rev-vdW-DF2 run on cyclo[CCHCHCHCH]* → CHCHCHCCH* on Al-terminated RuAl(100) (remark: not checked against measurements) finished: reaction energy (each species adsorbed separately) = 0.77 eV
RPBE//r²SCAN+rVV10 run on hydroxylated α-Al2O3(0001), with 15.3 bridging OH per nm², reaction O-AlMe2* + O3 → O-AlMe(OOOMe)* (oxidant's insertion; following O-H* + AlMe3 → O-AlMe2* + CH4; the grafted Al is bonded to one O and one OH of the surface), 1.37 nm² cell (remark: not checked against measurements; a barrierless path may exist; a lower path may exist; a spin crossing wasn't calculated; its electronic state is in doubt; one determinant describes ozone poorly; the surface has already gained unpaired spins) finished: activation barrier (from the adsorbed state) = 0.24 eV, overall barrier (largest rise from any state to a later one) = 0.24 eV